{"compound": "amorphous InGaZnO4 with 6.9 OH groups/nm²", "system": "Cl atom (bonded to Ta, and to In of the surface) of intact adsorbed TaCl5, coverage 0.86 per nm²", "method": "PBEsol ΔSCF on r2SCAN+rVV10 geometries", "remark": "not checked against measurements; one small patch, and a learned potential made the glass; the surface is metastable, as it has a lower form; at best metastable, as a reacted form is lower; a bond of the surface opens", "EB(Cl 2p3/2) − EB(Cl 2p3/2 of gaseous TaCl5, site bonded to Ta at 2.27 Å) [eV]": -2.55}
{"compound": "methylated amorphous SiO2 with 2.8 Si-CH3/nm² and 1.4 OH/nm² (model of SiOCH)", "system": "H2O adsorbed on a full inhibitor layer of (dimethylamino)trimethylsilane (bound by SiMe3(NMe2) + H* → SiC3H9* + C2H7N; 0.7 per nm²), 1.45 nm² cell", "method": "transition-state theory on rev-vdW-DF2//r2SCAN+rVV10", "remark": "r2SCAN+rVV10 missed its lab check on layers' densities and losses; one patch of a glass that a learned potential made; the slab may have a lower form", "Arrhenius E_des for intact molecular desorption at 250 °C [eV]": 0.17, "log10 of the rate constant for non-dissociative desorption in s⁻¹ at 150 °C": 12.4, "log10 of the rate constant for non-dissociative desorption in s⁻¹ at 250 °C": 12.8, "log10 of the rate constant for non-dissociative desorption in s⁻¹ at 350 °C": 13.0, "log10 of the rate constant for non-dissociative desorption in s⁻¹ at 450 °C": 13.2}